r2SCAN with spin–orbit coupling + Boltzmann transport with a constant mean free path gives A15 Ta₃Sb (at the r2SCAN equilibrium geometry) (remark: the same calculation in r2SCAN missed its lab check) a low-field ordinary Hall constant at 295 K (positive if hole-like) of 8.52 ×10⁻¹⁰ m³/C.
transition-state theory on rev-vdW-DF2//r2SCAN+rVV10 predicts that the reaction [C6H5S]* + HfCp(NMe2)3 → NMe2* + [C6H5S]Hf(C5H5)(NMe2)2 (HfCp(NMe2)3 = (cyclopentadienyl)tris(dimethylamido)hafnium) at a full inhibitor layer of benzenethiol (bound by PhSH + NH2* → C6H5S* + NH3; 3.4 per nm²), less one molecule per cell, on a-Si₃N₄ with an areal density of 4.3 per nm² for NH₂ and 4.3 per nm² for NH (cell footprint 1.16 nm², gas pressure set to 10 Pa) (remark: not checked against measurements; from a constrained structure, not a true saddle; its edge-sharing tetrahedra may be unusually reactive; one patch of a glass that a learned potential made; the slab has a lower form; with estimated vibrations) has a lg(k/s⁻¹) for the reaction starting from the adsorbed state, 250 °C of -29.8.
ωB97X-D3(BJ) predicts that gaseous BH2(NCO)⁺ (doublet, cation of: (isocyanato)borane) has a r(B-H) (center to ligand) of 1.218 angstrom, a B–N distance of 1.353 angstrom, an angle H-B-H of 116 degrees and a H–B–N angle of 122 degrees.
rev-vdW-DF2//r2SCAN+rVV10 predicts that the reaction N-H* + HfCp(NMe2)3 → N-Hf(NMe2)3* + CpH (HfCp(NMe2)3 = (cyclopentadienyl)tris(dimethylamido)hafnium) on AlN(0001) surface terminated by NH₂ on three quarters of the top Al and by NH₃ on the remaining quarter (slab cell with a surface area of 1.00 nm²) (remark: r2SCAN+rVV10 missed its lab check on barriers; a lower path may exist; the polar slab has an unscreened field) has an activation barrier from the adsorbed state of 3.16 eV and an apparent activation energy relative to the separated reactants of 2.49 eV.
transition-state theory on rev-vdW-DF2//r2SCAN+rVV10 predicts that bis(ethylcyclopentadienyl)ruthenium adsorbed on a full inhibitor layer of benzenethiol (bound by PhSH → C6H5* + S* + ½ H2; 1.9 per nm²) on Ru (0001), bare (slab cell with a surface area of 1.57 nm²) (remark: not checked against measurements; with estimated vibrations) has an Arrhenius E_des for intact molecular desorption at 250 °C of 0.66 eV, a log10 k_des (k_des in s⁻¹) for desorption of the intact molecule at 150 °C of 10.4, a log10 k_des (k_des in s⁻¹) for desorption of the intact molecule at 250 °C of 11.9 and a log10 k_des (k_des in s⁻¹) for desorption of the intact molecule at 350 °C of 12.9.
r2SCAN-D4/SMD//B3LYP-D4 predicts that HF/H₃O⁺-mediated cleavage of the Zr–N bond in aqueous solution (oxidised zirconium nitride surface modelled as a ZrF₃-NHZr(OH)₃ cluster) (3 more waters included explicitly, 1 mol dm⁻³ etchant with its components already associated, metal first takes up the new ligand) (remark: this method missed its lab check; includes the metal's uptake of water; the metal may hold too few waters; forms with a further bridge, which can be much lower, were left out) has a ΔG of the reactant complex vs. separated reactants (25 °C) of -189.4 kJ mol⁻¹, a free energy of the Zr–F bond-forming transition state TS1 relative to the isolated reactants at 25 °C of -162.7 kJ mol⁻¹, a Gibbs free energy of the intermediate (bond intact, new non-water ligand on the metal) relative to the separated reactants at 25 °C of -224.7 kJ mol⁻¹, a G_rel of transition state 2 (H transfer and Zr–N bond rupture, 25 °C, zero at the isolated reactants) of -163.9 kJ mol⁻¹ and a relative Gibbs energy of the post-reaction complex (25 °C, separated reactants as zero) of -264.4 kJ mol⁻¹.
r2SCAN+rVV10 gives Al–Y co-doped polar o-phase ZrO₂ (Pca2_1) with Al on 3.12% and Y on 3.12% of cation sites, compensated by vacancies on 1.56% of O sites (unstressed, one Zr₃₀AlYO₆₃ SQS, uniform polarization inversion, polar → tetragonal → reversed polar) (remark: not checked against measurements) an energy barrier for polarization reversal of 21.8 meV per formula unit, an energy offset of the reversed-polarization state from the starting state, without dopant migration of 10.5 meV per formula unit and a Ps along c (ΔP/2) of 43.9 μC cm⁻².
harmonic transition-state theory on r2SCAN+rVV10//rev-vdW-DF2 gives the elementary step *SiI₃N(C(CH₃)(NCH(CH₃)₂))(CH(CH₃)₂) → *iPr-amd + *SiI₃ on δ-Ni₂Si(100) (Ni-terminated, axes b < a < c) (iPr-amd: N,N'-diisopropylacetamidinate) (remark: the same calculation in rev-vdW-DF2 missed its lab check on barriers; a lower, chelated state may have been missed; the path may rise further; only an estimate, as no saddle converged; further bonds break past the saddle) a log10 of the rate constant of the forward reaction in s⁻¹ at 200 °C of 11.5, a log10 of the rate constant of the forward reaction in s⁻¹ at 300 °C of 11.6 and a log10 of the rate constant of the forward reaction in s⁻¹ at 400 °C of 11.7.
PBEsol (partly with r2SCAN force constants) + T-matrix and Boltzmann transport gives Te_{Ge} in diamond-cubic germanium (defect charge +2, concentration 1e20 cm⁻³, carrier-phonon scattering not included) (remark: the same calculation in r2SCAN missed its lab check on dopants that give free carriers; from a small supercell, whose images affect the defect strongly; the host's gap nearly or wholly closes in this functional) a kL (T = 300 K, boundary scattering length 20 nm) of 6.17 W/mK, a kL (T = 300 K, boundary scattering length 100 nm) of 11.9 W/mK and a kL (T = 300 K, boundary scattering length 1000 nm) of 20.8 W/mK.
PBEsol on HSE06 geometries gives Sn_{Si}–Hᵢ in alpha-quartz silica (charge 0, spin 1/2, about C1 symmetry, nucleus: Si with 4 O at 1.59 to 1.62 Å, 3.3 Å from the atom with the most spin) a net unpaired spin inside the atomic Voronoi polyhedron of 0.006 electrons.
r2SCAN+rVV10 predicts that monoclinic (P21/c) Hf0.5Zr0.5O2 with La on 3.12% of the cation sites, Ga on 3.12% of the cation sites and compensating vacancies on 1.56% of the O sites (stress-free, one quasi-random Hf15Zr15LaGaO63 cell) (remark: not checked against measurements) has a Hill bulk modulus, BH of 181 GPa and an arithmetic mean of the Voigt and Reuss shear moduli of 90 GPa.
r2SCAN+rVV10 gives Ta-for-Ti substitution at the (100) 180° domain wall of tetragonal PbTiO₃ (a, b lattice-matched to SrTiO₃, defect charge +1 e, position (0.5, 0.5, 0.5) in fractions of the non-polar parent unit cell, 1 defect/65 Å² of domain wall) (remark: not checked against measurements; uncorrected for its images' field, which can attract the wall) a defect–domain-wall binding energy (positive = attractive) of 0.044 eV and an absolute value of the defect energy difference between the two domains of 0.000 eV.
TASK gives a V_Ga + 2H complex near the amorphous Al₂O₃/amorphous InGa₃Zn₂O₈ interface (2.2 Å into the a-InGa₃Zn₂O₈ from interface 1) (remark: one site in one model; a metastable level in HSE06; includes a wider rearrangement of the stack; the same calculation in HSE06 missed its lab check) a thermodynamic transition level ε(+1/0) relative to the valence band maximum of amorphous InGa₃Zn₂O₈ of 1.23 eV.
rev-vdW-DF2//PBE0-D3(BJ) gives the gas-phase reaction Sc(Me-amd)3 → Sc(CH3NC(CH2)NCH3)(Me-amd) + HMe-amd (HMe-amd: N,N'-dimethylacetamidine, Me-amd: N,N'-dimethylacetamidinate) (remark: the same calculation in ωB97M-V missed its lab check on main-group barriers; the saddle lies below the separated products) an activation enthalpy of an individual reaction step at 298 K of 143.1 kJ mol⁻¹.
LAK on r2SCAN geometries gives an O atom (bonded to 1 In and 2 Zn; 3.24 Å from the defect) at interstitial H (charge -1; as H on metal; nearest metals Zn at 1.8 Å, In at 1.9 Å, In at 2.8 Å, Zn at 3.1 Å and Ga at 3.3 Å) in amorphous indium gallium zinc oxide with an atomic ratio of In:Ga:Zn = 3:1:2 (remark: such values missed their lab check; a learned potential made the glass; usually not the lowest form at this charge) an oxygen-17 quadrupolar coupling C_Q of 3.80 MHz.
DFT (PBEsol) gives randomly distributed P_Rh substitutional defects in Rh (rhodium) [Fm-3m, #225] (N_defects/N_sites = 5.8/100) a root-mean-square displacement of atoms from their ideal lattice positions of 0.11 angstrom and a largest principal strain against the perfect crystal at equal volume (in any cell, uncertain by up to 2 points) of 0.5 %.
rev-vdW-DF2 predicts that a single O atom adsorbed on free-standing puckered GeS monolayer has a stable charge state at midgap Fermi level of 0.00 e.
transition-state theory on RPBE with r2SCAN+rVV10's prefactor predicts that a single adatom of Ru on W(110) with one quarter of its top-layer sites taken by Ge (remark: not checked against measurements; the added element's arrangement is assumed) has a Γ_hop per path in the easiest direction at 25 °C of 0.051 s⁻¹, a Γ_hop per path in the easiest direction at 100 °C of 28 s⁻¹, a Γ_hop per path in the easiest direction at 250 °C of 36000 s⁻¹ and a Γ_hop per path in the easiest direction at 400 °C of 1.9e+06 s⁻¹.
PBE0-D3(BJ)//ωB97X-D3(BJ) gives the entrance-channel complex of the gas-phase ZrF₄ + N₂H₄ → Zr(NH₂NH)F₃ + HF protolysis (2S+1 = 1) (remark: not checked against measurements) a H_rel (298 K, separated reactants as zero) of -95.6 kJ mol⁻¹.
binary-encounter-Bethe (BEB) theory on Hartree-Fock orbitals with an ωB97M-V threshold gives gaseous IrOBr3 (name: tribromooxoiridium) (remark: not checked against measurements; Hartree-Fock's electronic state may differ from DFT's) an electron-impact ionisation rate coefficient for Maxwellian electrons at kT = 2 eV of 4.3e-16 m³/s, an electron-impact ionisation rate coefficient for Maxwellian electrons at kT = 3 eV of 3.6e-15 m³/s, an electron-impact ionisation rate coefficient for Maxwellian electrons at kT = 5 eV of 2.3e-14 m³/s and an electron-impact ionisation rate coefficient for Maxwellian electrons at kT = 10 eV of 1.2e-13 m³/s.
RPBE on rescaled rev-vdW-DF2 geometries predicts that Co/Si-terminated CoSi(100) with one Co atom 0.1 Å below the surface replaced by Sn (relaxed Sn position: off-site) (remark: the same calculation in rev-vdW-DF2 missed its lab check on pure metals; the clean slab may be magnetic; metastable, as the impurity lies lower away from the site) has a substitution energy (Sn taken from solid α-Sn, Co returned to ferromagnetic solid Co) of 0.39 eV.
r2SCAN+rVV10 gives the reaction PH3(g) → PH2* + H* (dissociative adsorption; PH2 goes to the Al atom and H to the As atom) at two bonded surface atoms (bare Al and bare As) on clean (110)-oriented AlAs surface (lateral cell area of 1.36 nm²) a QTAIM (Bader) charge of the reacting As atom at the transition state of -1.63 e, a QTAIM (Bader) charge of the reacting Al atom at the transition state of 2.10 e, a QTAIM (Bader) charge of the reacting P atom at the transition state of 0.51 e and a QTAIM (Bader) charge of the reacting H atom at the transition state of 0.03 e.
RPBE predicts that an Os adatom on Os(0001) (remark: the same calculation in r2SCAN+rVV10 missed its lab check on metal adatoms) has an adatom adsorption energy E_ads (gas-phase atom as zero, negative if bound) of -6.115 eV.
RPBE on rescaled r2SCAN geometries (VASP) gives nickel on an aluminum site at an antiphase domain boundary lying on (111) in Al₃Sc (scandium trialuminide) [Pm-3m, #221] (1/2[1-10] translation across the fault plane) (remark: not checked against measurements) an E_seg at the site nearest the fault plane, negative for binding of 0.277 eV and a ΔE_seg (most favorable site near the fault, negative = segregation favored) of 0.111 eV.
r2SCAN with a full core hole gives an O atom (neighbours Ga at 1.92 Å (which has 5 O), Ga at 1.95 Å (5 O), In at 2.11 Å (5 O)) in amorphous In-Ga oxide (In:Ga = 3:1) (defect-free, quenched sample 1, 1 eV broadening, energy scale calibrated to ZnO's measured peak) (remark: such values missed their lab check; a learned potential made the glass) an E_onset (O K-edge, σ = 0.25 Mb) of 531.67 eV, an O K-edge XAS intensity-weighted average energy (IWAE, 528–548 eV) of 538.91 eV, an O K-edge XAS peak position (1st of 3 peaks) of 533.6 eV, an O K-edge absorption peak energy (2nd of 3 peaks) of 537.8 eV and an energy of the 3rd of 3 peaks in the O K-edge XAS spectrum of 540.2 eV.
rev-vdW-DF2 predicts that gallium replacing one molybdenum atom 4.6 Å beneath the silicon-terminated (10-11) face of hexagonal MoSi₂ (remark: this method missed its lab check on pure metals) has a reaction energy of Ga-for-Mo substitution by GaH₃ gas, with 3/2 H₂(g) and solid Mo as by-products of 2.35 eV.
harmonic transition-state theory on r2SCAN+rVV10//rev-vdW-DF2 gives SiFI* → SiI* + F* on the Si-terminated NiSi₂(111) surface (remark: the same calculation in rev-vdW-DF2 missed its lab check on barriers; only an estimate, as no saddle converged) a log10 of the rate constant of the forward reaction in s⁻¹ at 200 °C of 6.4, a log10 of the rate constant of the forward reaction in s⁻¹ at 300 °C of 7.5, a log10 of the rate constant of the forward reaction in s⁻¹ at 400 °C of 8.3 and a lg(k_rev/s⁻¹) at 300 °C, site-normalised, unit coverages of 3.6.
PBE0-D3(BJ) gives the gas-phase reaction SiH2I2 + NH3 → SiH2I(NH2) + HI a reaction enthalpy at 298 K of 21.9 kJ mol⁻¹ and a molar reaction entropy Δ_rS_m at 298 K and 1 bar of 3 J/(mol K).
r2SCAN+rVV10//rev-vdW-DF2 predicts that SiOCH(CH2N(CH3)2)(CH3) adsorbed on Ni/Si-terminated NiSi(111) (remark: the same calculation in rev-vdW-DF2 missed its lab check) has a formation energy with respect to gaseous CH₄, NH₃, H₂O, SiH₄ and H₂ of 2.08 eV.
DFT (PBEsol) gives polar orthorhombic (Pca21) Hf0.5Zr0.5O2 with Ta on 6.25% of the cation sites and N on 3.12% of the anion sites (stress-free, one quasi-random Hf15Zr15Ta2O62N2 cell) (remark: not checked against measurements) an a-axis lattice parameter of 5.237 angstrom, a unit-cell dimension along the b axis of 5.025 angstrom and a c lattice parameter of 5.053 angstrom.
rev-vdW-DF2 predicts that SiH₃OC(CH₃)(CHC(CH₃)(O))* → acac* + SiH₃* on the Si-terminated (011) surface of MnP-type RhSi (b < a < c) (acac: acetylacetonate) (remark: DFT didn't follow the whole path) has a breaking O-Si bond distance at the TS of 2.18 angstrom, a ν_imag of the transition state (magnitude, slab frozen) of 484 1/cm, a transition-state net Bader charge of the adsorbate of -0.71 e and an E_ZPE(TS) − E_ZPE(IS) of -0.08 eV.
r2SCAN+rVV10 predicts that the etch step (*Si)2SiCl2 + HCl(g) → (*Si)SiCl3 + *SiH (HCl breaking the Si-Si back bond; once the site has reacted with 1 HCl) on Si(100)-(2×1), with one H on each dimer atom (1.18 nm² cell) (remark: other bonds change too) has a zero-point energy correction to the activation barrier, relative to the adsorbed state of -0.05 eV, a ΔZPE of the transition state relative to the separated reactants of -0.02 eV and a ΔE_ZPE for the reaction, from isolated reactants to product of 0.02 eV.